First-principles data

With transition-state theory on r2SCAN+rVV10, we obtain for the reaction [C6H6N]* + Ru(tmm)(CO)3 → [C6H6N]Ru(tmm)(CO)2* + CO (Ru(tmm)(CO)3 = tricarbonyl(trimethylenemethane)ruthenium) at a full inhibitor layer of aniline (bound by aniline → C6H6N* + ½ H2; 3.0 per nm²) on bare Rh(111) surface (0.99 nm² periodic slab, gas held at 10 Pa) (remark: not checked against measurements; an unconfirmed saddle; r2SCAN+rVV10's magnetism here may be an artefact; with estimated vibrations) a log10 of the prefactor of the reaction from the adsorbed state in s⁻¹ (250 °C) of 11.3 and a log10 of the rate constant of the reaction from the adsorbed state in s⁻¹ (250 °C) of -7.6.
With transition-state theory on r2SCAN+rVV10, we obtain for the reaction imidazole → N2C3H3* + H* (by N-H scission) on bare Ru(0001) (1.01 nm² cell, gas at 10 Pa) (remark: this method missed its lab check on sticking probabilities; with estimated vibrations) a log10 of the prefactor of the reaction from the adsorbed state in s⁻¹ (250 °C) of 13.9 and a log10 of the rate constant of the reaction from the adsorbed state in s⁻¹ (250 °C) of 7.3.